Calculations on Ba3MnTi2O8 (P-3m1) with r2SCAN+U yield a ΔE_hull of 25 meV/atom and a crystallographic density Dx of 5.16 g cm⁻³.

With r²SCAN, we obtain for PtBiSrO6 (P312, #149) an average spin moment ms per Pt site including the moments it induces of 1 μ_B.